Computed values

Crystal & Symmetry & Theory & ΔEf [eV atom⁻¹] \\
\hline
C₁₉H₁₄Cl₂N₂O & P1̄ & r2SCAN+rVV10 & -0.07 \\
AgPRbS₃ & C2/m & r2SCAN+rVV10 & -0.70 \\